Simulation summary

compound & symmetry & system & method & remark & result \\
\hline
Fe3O4 & I41/amd & Bi substituting for Fe (4-fold site), 1 in 12 & DFT (PBEsol) & doubtful: the cells may be in different spin or electronic states, so their differences needn't come from the stated change & electronic density of states near the Fermi level (within about 0.4 eV) 0.849 states/eV per atom; electron spin polarization in an energy window around EF -57.43 %; net spin magnetic moment per cell 31.46 μB; max. atomic spin moment ms 3.322 μB \\
PuH3 & #194 & La_Pu, substitution level 1/6 & HSE06 hybrid DFT & - & electronic density of states near the Fermi level (within about 0.4 eV) 0.006 states/eV per atom; net spin magnetic moment per cell 25 μB; max. atomic spin moment ms 4.197 μB \\
Mn2Pd4SnSb & #166 & Co_Mn, substitution level 1/8 & r²SCAN+rVV10 & - & electronic density of states near the Fermi level (within about 0.4 eV) 0.406 states/eV per atom; electron spin polarization in an energy window around EF -11.37 %; net spin magnetic moment per cell 32.9 μB; max. atomic spin moment ms 4.294 μB \\
Y4Pd12PS15 & #155 & - & optB88-vdW & - & electronic density of states near the Fermi level (within about 0.4 eV) 0.271 states/eV per atom \\